[DFT-r2SCAN] thortveitite-type In2Si2O7, under uniaxial strain of +1% in the [001] direction: E_strain = 0.581 meV per atom, uniaxial normal stress (compression negative) = 1.563 GPa
[PET-OMat-S (machine-learned potential)] HfZr5Rh4Cu2 in I4mm, +4.5% biaxial strain in the (110) plane, other dimensions held: E_strain = 56.58 meV per atom, direction-averaged in-plane stress σ_ip (positive for tension) = 10.39 GPa
[CHGNet 0.3.0+D3(BJ) (machine-learned potential)] RbKZnSn in P21/m, +1.2% biaxial strain in the (001) plane (remark: doubtful: it relaxed to a cell whose proportions differ from the given one's by over 8%): E_strain = 0.224 meV per atom, direction-averaged in-plane stress σ_ip (positive for tension) = 0.065 GPa
[MS2] hcp Al in P63/mmc, +1.6% uniaxial strain along [0001] (remark: doubtful): E_strain = 1.570 meV per atom
[Tersoff (force field)] BeO in No. 87, +4.5% (001) biaxial strain, out-of-plane dimension fixed: E_strain = 39.21 meV per atom, direction-averaged in-plane stress σ_ip (positive for tension) = 13.67 GPa
[DFT-PBEsol] BeCd2Te3 in No. 156, -1.2% equibiaxial strain in (0001): E_strain = 2.055 meV per atom, direction-averaged in-plane stress σ_ip (positive for tension) = -0.927 GPa
[DFT-r2SCAN] MgHg6Se5Te2 in No. 160, -2.4% equibiaxial strain in (0001): E_strain = 8.790 meV per atom, direction-averaged in-plane stress σ_ip (positive for tension) = -1.912 GPa
[DFT-PBEsol] cubic BaF2, -0.8% equibiaxial strain in (110): E_strain = 0.815 meV per atom, direction-averaged in-plane stress σ_ip (positive for tension) = -0.811 GPa
[DFT-PBEsol] 2H-YCuO2 in P63/mmc, +2.4% shear strain between [11-20] and [1-100]: E_strain = 1.623 meV per atom, shearing stress (τ) = 1.440 GPa
[r²SCAN+D3(BJ)] Cd3Zn2Se2Te3 in No. 160, -1.5% equibiaxial strain in (0001): E_strain = 3.787 meV per atom, direction-averaged in-plane stress σ_ip (positive for tension) = -1.397 GPa
[DFT-PBEsol] MgV2S6 in No. 12, +3% equibiaxial strain in (001): E_strain = 7.050 meV per atom, direction-averaged in-plane stress σ_ip (positive for tension) = 1.624 GPa
[PET-OMAD-S (machine-learned potential)] Sc2ZrIn in No. 123, -1% equibiaxial strain in (001) (remark: doubtful: it relaxed to a cell whose proportions differ from the given one's by over 8%): E_strain = 0.302 meV per atom, direction-averaged in-plane stress σ_ip (positive for tension) = -0.304 GPa
[DFT-r2SCAN] InGa2BP4 in No. 160, +0.5% equibiaxial strain in (0001): E_strain = 0.558 meV per atom, direction-averaged in-plane stress σ_ip (positive for tension) = 0.913 GPa
[SOGGA] GaAl2P3 in No. 119, [001] axis strained by +2.4%, remaining dimensions unchanged: E_strain = 4.526 meV per atom, uniaxial normal stress (compression negative) = 3.068 GPa
[PET-MAD-S 1.6 (machine-learned potential)] Ba6SrCa2Zn3 in No. 35, +1.5% equibiaxial strain in (001): E_strain = 1.948 meV per atom, direction-averaged in-plane stress σ_ip (positive for tension) = 0.457 GPa
[PET-OMAD-S+D3(BJ) (machine-learned potential)] LiNbO3-type ZnSnO3 in No. 161, +3% (11-20) biaxial strain, out-of-plane dimension fixed: E_strain = 23.50 meV per atom, direction-averaged in-plane stress σ_ip (positive for tension) = 10.53 GPa
[MACE-MPA-0+D3(BJ) (machine-learned potential)] In2O3 in No. 148, sheared by +2.25% between the [11-20] and [1-100] axes: E_strain = 1.561 meV per atom, shearing stress (τ) = 1.613 GPa
[PET-OMAD-S (machine-learned potential)] AlBN2 in P-4m2, +1% biaxial strain in the (001) plane: E_strain = 2.499 meV per atom, direction-averaged in-plane stress σ_ip (positive for tension) = 4.857 GPa
[PET-MAD-S 1.6+D3(BJ) (machine-learned potential)] thorianite (ThO2), under uniaxial strain of -1.5% in the [111] direction: E_strain = 1.544 meV per atom, uniaxial normal stress (compression negative) = -2.255 GPa
[DFT-PBEsol] LiNbO3-type MgTiO3, +2% (10-10) biaxial strain, out-of-plane dimension fixed: E_strain = 9.268 meV per atom, direction-averaged in-plane stress σ_ip (positive for tension) = 6.929 GPa
[DFT-PBEsol] In4GaAs3Sb2 in R3m, +0.5% biaxial strain in the (11-20) plane: E_strain = 0.388 meV per atom, direction-averaged in-plane stress σ_ip (positive for tension) = 0.444 GPa
[optB88-vdW] CsClF6 in No. 148, -0.8% equibiaxial strain in (0001): E_strain = 0.817 meV per atom, direction-averaged in-plane stress σ_ip (positive for tension) = -0.444 GPa
[BEEF-vdW] ordered Si0.5Ge0.5 in No. 164, +1.5% equibiaxial strain in (0001): E_strain = 5.300 meV per atom, direction-averaged in-plane stress σ_ip (positive for tension) = 2.586 GPa
[DFT-r2SCAN] YP5 in No. 11, under uniaxial strain of -1.6% in the [010] direction: E_strain = 2.621 meV per atom, uniaxial normal stress (compression negative) = -2.558 GPa
[BEEF-vdW] MgNbVO2F8 in No. 8, under uniaxial strain of +1.2% in the [100] direction: E_strain = 0.177 meV per atom, uniaxial normal stress (compression negative) = 0.547 GPa
[PET-OMat-S (machine-learned potential)] LaCu2Ga3 in P6/mmm, +1.6% biaxial strain in the (10-10) plane: E_strain = 4.307 meV per atom, direction-averaged in-plane stress σ_ip (positive for tension) = 2.388 GPa
[DFT-r2SCAN] LaY2LuO6 in No. 156, -1.5% equibiaxial strain in (0001): E_strain = 5.540 meV per atom, direction-averaged in-plane stress σ_ip (positive for tension) = -4.293 GPa
[DFT-HSE06] L12 Pt3In in No. 221, under uniaxial strain of +3.6% in the [001] direction (remark: doubtful): E_strain = 10.76 meV per atom
[DFT-PBEsol] zinc-blende ZnS, +1% equibiaxial strain in (110): E_strain = 1.229 meV per atom, direction-averaged in-plane stress σ_ip (positive for tension) = 1.444 GPa
[DFT (LDA)] R-Nb2O5, [010] axis strained by +2%, remaining dimensions unchanged: E_strain = 5.160 meV per atom, uniaxial normal stress (compression negative) = 6.241 GPa
[DFT-r2SCAN] GaNbO4 in No. 12, -1.5% equibiaxial strain in (001): E_strain = 6.508 meV per atom, direction-averaged in-plane stress σ_ip (positive for tension) = -5.671 GPa
[DFT-r2SCAN] LaInF6 in No. 225, +2% (001) biaxial strain, out-of-plane dimension fixed: E_strain = 10.40 meV per atom, direction-averaged in-plane stress σ_ip (positive for tension) = 3.680 GPa